We ran PW91 on Ni2AlAs [Pmc21] (+1% biaxial strain in the (100) plane) and found that its V/N is 13.8 Å³/atom. We ran r²SCAN on HfTi2Ta3N6 [Pmm2] (-1.5% uniaxial strain along [001]) and found that its V/N is 10.4 Å³/atom. We ran GGA-PBE on Pr3CoGe3 [C2/m] and found that its V/N is 23.3 Å³/atom. We ran GGA-PBE on Ga3Al3As5P [P3m1] and found that its V/N is 23.2 Å³/atom. When K2TaNbO6 [P4/mmm] (+3% uniaxial strain along [100]) is calculated with DFT-LDA, the V/N is 12.6 Å³/atom. We ran PW91 on LiCuCl2 [R-3m] (at 3 GPa) and found that its V/N is 16.1 Å³/atom. When TaNbW2Mo2 [Amm2] (+0.8% biaxial strain in the (100) plane) is calculated with MACE-MPA-0 (machine-learned potential), the V/N is 16.8 Å³/atom. We ran PET-OMAD-S (machine-learned potential) on BaSrTi2O6 [Pm] and found that its V/N is 12.3 Å³/atom. We ran GGA-PBE on Hf3ZrO8 [Amm2] (+1.6% biaxial strain in the (001) plane) and found that its V/N is 11.6 Å³/atom. We ran GGA-PBE on Hf3Si2 [P4/mbm] and found that its V/N is 18.2 Å³/atom. When PbSnAs2 [R3m] is calculated with PET-OMAD-S+D3(BJ) (machine-learned potential), the V/N is 31.5 Å³/atom. We ran PET-MAD-S 1.6 (machine-learned potential) on MgZnSe2 [R-3m] and found that its V/N is 19.7 Å³/atom. We ran GGA-PBE on GeBi2Se2Te2 [I-4m2] and found that its V/N is 31.8 Å³/atom. We ran GGA-PBEsol on CePd2Si2 [I4/mmm] (-1.6% biaxial strain in the (001) plane) and found that its V/N is 16.8 Å³/atom. When LaAgOTe [P3m1] is calculated with r²SCAN, the V/N is 26.0 Å³/atom. We ran MACE-MPA-0 (machine-learned potential) on CrB-type ThRh and found that its V/N is 23.4 Å³/atom.